DFT results

| Crystal | System | Theory | Remark | Detachment energy of one atom to an isolated adatom [eV] |
|---|---|---|---|---|
| Ru_3/CH3–Si(111) (one CH3 on each top-layer Si atom) | lowest total energy among the structures sampled, no cluster-surface reaction | GGA-PBEsol | the same calculation in r2SCAN+rVV10 missed its lab check; may include a change of the surface itself; an atom lies within the surface; includes the cost of raising sunken adatoms to the surface; a much lower form may have been missed; rests on an intact structure that is metastable against reacting with the surface | -1.28 |
| Fe_3 cluster supported on a WSe2 monolayer | lowest total energy among the structures sampled, no cluster-surface reaction | GGA-PBEsol | the same calculation in r2SCAN+rVV10 missed its lab check; rests on an intact structure that is metastable against reacting with the surface | 1.71 |
| a 5-atom Ta cluster on TiN(111), with a full layer of O in the places of the next N | lowest form found, unreacted with the surface | RPBE | the same calculation in r2SCAN+rVV10 missed its lab check; a much lower form may have been missed; a larger cell may hold a lower, longer shape; rests on an intact structure that is metastable against reacting with the surface; a cluster reacted with the surface in this method; an idealized termination; the flat form isn't level | 0.90 |
| Au_6 cluster supported on a MoS2 monolayer | lowest total energy among the structures sampled, no cluster-surface reaction | r2SCAN+rVV10 | this method missed its lab check; the program warned about an electronic state | 2.25 |
| 6-atom Re cluster on the W(110) surface | lowest total energy among the structures sampled, no cluster-surface reaction | r2SCAN+rVV10 | this method missed its lab check; the program warned about an electronic state | 0.63 |
| Ag_4 on clean Ge(100)-p(2×2) with buckled dimers | lowest total energy among the structures sampled, no cluster-surface reaction | r2SCAN+rVV10 | this method missed its lab check; may include a change of the surface itself; an atom lies within the surface | 0.68 |
| 3-atom Ta cluster on α-SiO2(101) (cristobalite) with a surface F density of 4.9 nm⁻² | lowest total energy among the structures sampled, no cluster-surface reaction | GGA-PBEsol | the same calculation in r2SCAN+rVV10 missed its lab check; an atom lies within the surface; rests on an intact structure that is metastable against reacting with the surface; the flat form isn't level | 6.80 |
| W_5/hydroxylated α-Al2O3(0001) with 15.3 μ-OH per nm² | lowest total energy among the structures sampled, no cluster-surface reaction | r2SCAN+rVV10 | this method missed its lab check; may include a change of the surface itself; rests on an intact structure that is metastable against reacting with the surface | 5.48 |
| a 6-atom Sb cluster on bare cubic TaN(100), distorted | lowest form found, unreacted with the surface | GGA-PBEsol | the same calculation in r2SCAN+rVV10 missed its lab check; a larger cell may hold a lower, longer shape; a soft, vacancy-free slab, unlike the real crystal | 0.56 |
| 5-atom Mo cluster on the Ir(111) surface | lowest total energy among the structures sampled, no cluster-surface reaction | r2SCAN+rVV10 | this method missed its lab check; rests on an intact structure that is metastable against reacting with the surface | 0.61 |
| a 5-atom Au cluster on Mo(110) | lowest form found, unreacted with the surface | GGA-PBEsol | the same calculation in r2SCAN+rVV10 missed its lab check; a larger cell may hold a lower, longer shape | 0.18 |
| clean MgO(100) surface with an adsorbed Au_6 cluster | lowest total energy among the structures sampled, no cluster-surface reaction | GGA-PBEsol | the same calculation in r2SCAN+rVV10 missed its lab check; a larger cell may hold a lower, longer shape; the program warned about an electronic state | 2.42 |
| 5-atom ruthenium nucleus on the clean α-MoO3(010) surface | lowest total energy among the structures sampled, no cluster-surface reaction | r2SCAN+rVV10 | this method missed its lab check; an atom lies within the surface; may include a change of the surface itself | 0.36 |
| Ru_3 cluster supported on a WS2 monolayer | lowest total energy among the structures sampled, no cluster-surface reaction | r2SCAN+rVV10 | this method missed its lab check; rests on an intact structure that is metastable against reacting with the surface | 1.70 |
| 4-atom Cu cluster on bare Si0.5Ge0.5(100), with buckled dimers (p(2×2)) | lowest total energy among the structures sampled, no cluster-surface reaction | rev-vdW-DF2 | the same calculation in r2SCAN+rVV10 missed its lab check; may include a change of the surface itself; an atom lies within the surface | 0.86 |
| clean ZrN(100) surface with an adsorbed Pt_3 cluster | lowest total energy among the structures sampled, no cluster-surface reaction | RPBE | the same calculation in r2SCAN+rVV10 missed its lab check; the program warned about an electronic state | 0.60 |